First-principles data

## ZnCu₃Ca₂ (P6₃/mmc), (101̄0)-oriented surface, film 9.2 angstroms in thickness
r2SCAN+rVV10 results
surface energy: 0.87 J/m²

## Au₂Tm (I4/mmm), (001)-oriented surface, film 4.5 angstroms in thickness
PBEsol+SOC results
surface energy: 1.18 J/m²

## Sn₃Ni (P6₃/m), (0001)-oriented surface, film 7.9 angstroms in thickness
BLYP results
remark: doubtful: it includes the strain energy of another functional's geometry
surface energy: 0.16 J/m²

## Al₂La₈Ge (C2/m), (100)-oriented surface, film 8.8 angstroms in thickness
DFT (LDA) results
remark: doubtful: it includes the strain energy of another functional's geometry
surface energy: 1.06 J/m²

## ScAgTe2 (P-421m), (001) surface, 18.2 Å film
DFT (r2SCAN) results
surface energy: 0.32 J/m²

## CuSnSb2 (I-42d), (110) surface, 10.9 Å film
DFT (PBEsol) results
surface energy: 0.56 J/m²

## WNb₂Si₂ (P4/mbm), (100)-oriented surface, film 9.8 angstroms in thickness
r2SCAN+SOC results
surface energy: 2.52 J/m²

## Nb₂LaKO₆ (I4̄2m), (100)-oriented surface, film 5.6 angstroms in thickness
DFT (PBEsol) results
surface energy: 1.21 J/m²

## TlAuS₂ (P4/mbm), (100)-oriented surface, film 3.7 angstroms in thickness
hybrid DFT (HSE06) results
surface energy: 0.15 J/m²

## NiSrSi₂ (R3m), (112̄0)-oriented surface, film 5.8 angstroms in thickness
DFT (r2SCAN) results
surface energy: 0.94 J/m²

## Bf-TiB, (100)-oriented surface, film 9.8 angstroms in thickness
HSEsol results
remark: doubtful: it includes the strain energy of another functional's geometry
surface energy: 3.67 J/m²

## Y6RhZn5 (Cmmm), (010) surface, 22.2 Å film
DFT (PBEsol) results
surface energy: 1.23 J/m²

## Rb₂Se₅ (C2/m), (010)-oriented surface, film 8.5 angstroms in thickness
DFT (r2SCAN) results
surface energy: 0.24 J/m²

## MgHg2Te3 (Cc), (010) surface, 20.6 Å film
MS-B86bl results
remark: doubtful: it includes the strain energy of another functional's geometry
surface energy: 0.17 J/m²

## Zn₄AgBa₅ (P4/mmm), (110)-oriented surface, film 8.5 angstroms in thickness
HISS results
remark: doubtful: it includes the strain energy of another functional's geometry
surface energy: 0.44 J/m²

## AgAuSc (I4mm), (110)-oriented surface, film 9.9 angstroms in thickness
PET-OMat-S (machine-learned potential) results
surface energy: 1.02 J/m²